Q: What does rev-vdW-DF2 give for AlH(CH3)2Br adsorbed on Al3Sc(111) exposing both Al and Sc atoms (remark: some starts fell apart, so it may be short-lived)?
A: The smallest bond length between Al of the adsorbate and Sc of the surface is 3.39 angstrom, the smallest bond length between Br of the adsorbate and Sc of the surface is 2.79 angstrom, the smallest bond length between H of the adsorbate and Al of the surface is 1.89 angstrom, the smallest bond length between H of the adsorbate and Sc of the surface is 2.10 angstrom, the adsorbate Al–Br bond length is 2.43 angstrom and the adsorbate Al–C bond length is 1.96 angstrom.